Simulation summary

With TASK on r²SCAN geometries, we obtain for the F-43m ZnSe host with indium incorporated at 1.56% of the zinc lattice positions (3.4×10²⁰ cm⁻³) (regularly spaced neutral dopants, constrained to the pristine r2SCAN cell, no SO coupling) (remark: not checked against measurements; its carriers are neither clearly free nor bound) a mean energy of the minority-spin In s level in the conduction band (above the valence band edge) of 3.66 eV, a bottom of the minority-spin In s level in the conduction band (above the valence band edge) of 3.52 eV, a top of the minority-spin In s level in the conduction band (above the valence band edge) of 3.75 eV, a filling of the minority-spin In s level in the conduction band of 0.0 % and a share on In of the minority-spin In s level in the conduction band of 31 %.